Computed values

Al4P2AsSb (Pmm2), -3% biaxial strain in the (010) plane, other dimensions held
functional: GFN1-xTB (tight binding)
remark: without LO-TO splitting
highest Γ-point phonon frequency: 457 cm-1